Calculations on 3C-SiC (F-43m) with Ga on 6.25% of the Si sites (3.0×10²¹ cm⁻³) (periodic array of neutral dopants, at the undoped r2SCAN lattice, no spin-orbit coupling) with DFT (r2SCAN) (remark: not checked against measurements) yield a Fermi level below the valence band edge of 0.207 eV and a Fermi level below the conduction band edge of 1.938 eV.
Calculations on the reaction cyclo[CCCHCHCHCH]* → CCHCHCHCHC* on Si-terminated C54-TiSi2(111) with RPBE//rev-vdW-DF2 (remark: not checked against measurements) yield a reaction energy (each species adsorbed separately) of 1.25 eV.
With DFT (r2SCAN), we obtain for the Σ21 (541)[-111] symmetric tilt grain boundary in CsCl-type IrAl a shortest Al-Al distance of 2.66 Å, a shortest Al-Ir distance of 2.42 Å and a shortest Ir-Ir distance of 2.76 Å.
With B2GP-PLYP-D3(BJ)//ωB97X-D3(BJ), we obtain for dissociative electron attachment to gas-phase PtCl3 yielding Cl⁻ and PtCl2 (remark: not checked against measurements) a thermochemical threshold energy at 0 K of -1.60 eV.
Calculations on a perovskite-type SrTiO3/CaTiO3 superlattice with (111) interfaces (1 and 3 cation planes in turn, stress-free, space group P21) with DFT-PBEsol (remark: not checked against measurements) yield a lowest zone-center optical phonon (40-atom cell, no LO-TO splitting) of 59 cm-1 and a highest zone-center optical phonon (40-atom cell, no LO-TO splitting) of 803 cm-1.
With ωB97M-V//ωB97X-D3(BJ), we obtain for the gas-phase dissociative ionization e⁻ + TiCl2(OH)2 → TiCl2(OH)⁺ + OH + 2 e⁻ (remark: not checked against measurements) a thermochemical threshold energy at 0 K of 12.88 eV.
With hybrid DFT (HSE06), we obtain for the (v_{O}–v_{O}) defect complex in cubic yttrium(III) oxide (space group Ia-3, #206) (charge +1, spin 1/2, about C2 symmetry, nucleus: O with 4 Y at 2.18 to 2.35 Å, 5.45 Å from the atom with the most spin, mean of 2 alike) a principal ¹⁷O hyperfine value (smallest in size) of -5.08 MHz, a principal ¹⁷O hyperfine value (middle in size) of -5.12 MHz, a principal ¹⁷O hyperfine value (largest in size) of -7.90 MHz and a core-polarization part of the isotropic ¹⁷O hyperfine coupling of 0.64 MHz.
With r2SCAN+rVV10, we obtain for monoclinic (P21/c) HfO2 with Ti on 25% of the cation sites (stress-free, one quasi-random Hf24Ti8O64 cell) a mean Bader charge of Ti of 2.35 e, a mean Bader charge of Hf of 2.72 e and a mean Bader charge of O of -1.31 e.
Calculations on the reaction HfCp(NMe2)3 → Hf(C5H5)(NMe2)2* + NMe2* (HfCp(NMe2)3 = (cyclopentadienyl)tris(dimethylamido)hafnium) at a full inhibitor layer of pyridine (bound by pyridine → C5H4N* + ½ H2; 4.7 per nm²) on bare W(110) (1.48 nm² cell) with r2SCAN+rVV10 (remark: not checked against measurements; from a constrained structure, not a true saddle) yield a transition-state energy (relative to the separated reactants) of 4.73 eV, an activation barrier (from the adsorbed state) of 5.44 eV and a shift of the transition-state energy by the inhibitor (inhibited less uninhibited surface, each at its best site) of 7.70 eV.
With transition-state theory on ωB97M-V//r2SCAN+rVV10, we obtain for tricarbonyl(trimethylenemethane)ruthenium adsorbed on (101)-oriented α-cristobalite SiO2 capped with 4.9 Cl atoms per nm² of surface (1.63 nm² cell) (remark: not checked against measurements) a log10 of the rate constant of molecular desorption in s⁻¹ (150 °C) of 12.1.
With DFT (r2SCAN), we obtain for monoclinic HfO2, space group P21/c (stress-free) a shortest edge of the pseudocubic cell of 5.113 Å, a middle edge of the pseudocubic cell of 5.182 Å and a longest edge of the pseudocubic cell of 5.295 Å.
With DFT (r2SCAN), we obtain for an O atom (bonded to 3 In; to 3 In and 1 Zn without the defect; 3.31 Å from the defect) at an O vacancy holding one H (charge -1; as H on metal; the missing O was bonded to 1 In and 2 Zn; nearest metals Zn at 1.9 Å, Zn at 2.2 Å, In at 2.4 Å, In at 2.8 Å and Zn at 3.1 Å) in amorphous oxide with a metal composition of In:Ga:Zn = 2:1:3 (remark: not checked against measurements; a learned potential made the glass; it may ionize in a larger cell; metals trap two of the electrons, and in HSE06 such forms are almost never as stable as charge +1; without the cell's charged background, about 0.2 eV higher per unit of positive charge; with the core hole its sign may differ) an initial-state O 1s binding-energy shift (relative to its element's mean in the defect-free film) of -0.35 eV and an initial-state O 1s binding-energy shift (relative to the same atom without the defect) of 0.23 eV.